Simulation summary

When the (201) surface of TlSeS (space group No. 5) is calculated with r2SCAN+rVV10, the γ_surf is 0.28 J/m^2. We ran the RPA on the bulk modulus (on r2SCAN's orbitals) on AgIn₃P₂Te₂ (space group No. 115) and found that its random phase approximation (RPA) bulk modulus B is 58.3 GPa. We ran r²SCAN on intermetallic V₃W₂ (space group No. 12) (NM calculation) and found that its V/N is 14.3 Å³ per atom. When the lithium zinc titanium oxide Li₃Zn₃Ti₆O₁₆ (space group No. 4) (gap: HSE06, wavelength: 589, thickness: 500) is calculated with r2SCAN+U, the theoretical Kane energy EP of the lowest direct interband transition is 0.00 eV.